Simulation summary

## CaCoLaY2 [P4/mmm]
r²SCAN results
bulk resistivity times mean free path along the axis where the product is largest: 26.5 ×10⁻¹⁶ Ω m²

## Sr2CaZn [P4mm]
r²SCAN results
bulk resistivity times mean free path along the axis where the product is largest: 33.0 ×10⁻¹⁶ Ω m²
spin polarization of the current: 3 %

## Y6Pt2AsSe3 [C2/m]
r²SCAN results
bulk resistivity times mean free path along the axis where the product is largest: 125 ×10⁻¹⁶ Ω m²

## AlLa2Te [Cmcm]
r2SCAN+rVV10 results
bulk resistivity times mean free path along the axis where the product is largest: 317 ×10⁻¹⁶ Ω m²

## AsIn2Sr5 [I4/mcm]
r²SCAN results
bulk resistivity times mean free path along the axis where the product is largest: 309 ×10⁻¹⁶ Ω m²

## Ba6In5N [R-3c]
r²SCAN results
bulk resistivity times mean free path along the axis where the product is largest: 233 ×10⁻¹⁶ Ω m²

## GeLa2Si [C2/m]
r²SCAN results
bulk resistivity times mean free path along the axis where the product is largest: 31.3 ×10⁻¹⁶ Ω m²

## NPdSr6 [C2/m]
r2SCAN+rVV10 results
bulk resistivity times mean free path along the axis where the product is largest: 58.8 ×10⁻¹⁶ Ω m²

## Au2PSr8 [P-1]
r²SCAN results
bulk resistivity times mean free path along the axis where the product is largest: 125 ×10⁻¹⁶ Ω m²

## Y2FeAl3 [R-3m]
r²SCAN results
bulk resistivity times mean free path along the axis where the product is largest: 16.1 ×10⁻¹⁶ Ω m²
spin polarization of the current: 39 %

## Ba4CaMg3 [Pmmm]
r²SCAN results
bulk resistivity times mean free path along the axis where the product is largest: 63.9 ×10⁻¹⁶ Ω m²

## BaRhZn [P4/nmm]
r²SCAN results
bulk resistivity times mean free path along the axis where the product is largest: 40.6 ×10⁻¹⁶ Ω m²

## AlCoTi2 [I4/mmm]
r²SCAN results
bulk resistivity times mean free path along the axis where the product is largest: 31.9 ×10⁻¹⁶ Ω m²
spin polarization of the current: 27 %

## SrZn [Cmcm]
r²SCAN results
bulk resistivity times mean free path along the axis where the product is largest: 59.8 ×10⁻¹⁶ Ω m²

## NNiY3 [Cmcm]
r²SCAN results
bulk resistivity times mean free path along the axis where the product is largest: 200 ×10⁻¹⁶ Ω m²

## Cr2GaV [P42/mmc]
r²SCAN results
bulk resistivity times mean free path along the axis where the product is largest: 26.5 ×10⁻¹⁶ Ω m²

## BaLa2Ru [R-3m]
r²SCAN results
bulk resistivity times mean free path along the axis where the product is largest: 46.3 ×10⁻¹⁶ Ω m²

## Zr5C4 [R-3m]
r²SCAN results
bulk resistivity times mean free path along the axis where the product is largest: 95.8 ×10⁻¹⁶ Ω m²

## MnNiPd6 [P4/mmm]
r²SCAN results
bulk resistivity times mean free path along the axis where the product is largest: 9.60 ×10⁻¹⁶ Ω m²
spin polarization of the current: 46 %

## Ba3Mg2Sr [P4/mmm]
r²SCAN results
bulk resistivity times mean free path along the axis where the product is largest: 65.5 ×10⁻¹⁶ Ω m²

## La2AgO [Cmcm]
r²SCAN results
bulk resistivity times mean free path along the axis where the product is largest: 57.3 ×10⁻¹⁶ Ω m²

## BaMg2Sr2 [Cmcm]
r²SCAN results
bulk resistivity times mean free path along the axis where the product is largest: 164 ×10⁻¹⁶ Ω m²

## AuSr3 [P4/mmm]
r²SCAN results
bulk resistivity times mean free path along the axis where the product is largest: 42.7 ×10⁻¹⁶ Ω m²